First-principles data

formula & symmetry & theory & magnetic-ion share of the DMFT DOS at the gap edge where that share is smaller (0 if gapless or if a wide band sets the gap) [%] \\
\hline
RhFe$_3$ & No. 123 & PBEsol+DMFT at 600 K with a fixed double counting & 0.00 \\
Co$_2$Y$_2$SiC & No. 71 & PBEsol+DMFT at 600 K with a fixed double counting & 0.00 \\